Computed values

mBEEF gives the (11-20) surface plane of Ba-Rh compound Ba2Rh [P-3m1] (11.1 Å thin film) (remark: doubtful: it includes the strain energy of another functional's geometry) a surface formation energy of 0.26 J/m2.

rVV10 predicts that a sheet of RaGa2Br6 [R3] (1 layer) has a CBM depth below vacuum of 3.93 eV.

HISS gives indium tantalate (100) [Cmmm] (16.9 Å thin film) a CBM depth below vacuum of 5.70 eV.

HISS predicts that the (100) surface plane of Ti-Ga compound Ti3Ga [Pmmn] (9.2 Å thin film) has a theoretical energy band gap of 0.00 eV.